First-principles data

Task: estimate the N12 result for orthorhombic Rb2IBrF2 in Cmcm.
Answer: Debye temperature ΘD from the average sound velocity 135.2 K

Task: estimate the r²SCAN+rVV10 result for tetragonal Pb2AlNbO6 in P4/mmm.
Answer: volume per atom 12.1 Å³/atom

Q: What does DFT-PBEsol give for GaAl6P4As3 in R3m (-2% biaxial strain in the (11-20) plane) (remark: without LO-TO splitting)?
A: The highest Γ-point phonon frequency is 475 1/cm.

Q: What does MACE-MPA-0 (machine-learned potential) give for trigonal Ba3Sc2ZrO9 in P-3m1 (+3% biaxial strain in the (11-20) plane)?
A: The lowest zone-centre optic mode frequency (negative when imaginary) is 66.13 1/cm.

Task: estimate the DFT-r2SCAN result for tetragonal Ru4GeSi in P4/mmm.
Answer: DOS within ~0.2 eV of EF 1.207 states/eV per atom, direction-averaged Drude plasma frequency 6.921 eV, bare in-plane plasma frequency ωp,ab 7.116 eV, ωp ∥ c 6.513 eV, bulk resistivity × MFP, directional mean 5.394 10⁻¹⁶ Ω m² and ρλ perpendicular to the c-axis 5.182 10⁻¹⁶ Ω m²

Task: estimate the r²SCAN+SOC result for rhombohedral ScGeSbTe4 in R3m (remark: doubtful: it includes the strain energy of another functional's geometry).
Answer: formation energy per atom -0.54 eV atom⁻¹

Q: What does DFT-r2SCAN give for monoclinic Ta3TiC2 in Pm?
A: The formation energy per atom is -0.74 eV atom⁻¹.

Q: What does vdW-DF give for rhombohedral Na2MgSnBr6 in R3?
A: The formation energy per atom is -1.65 eV atom⁻¹.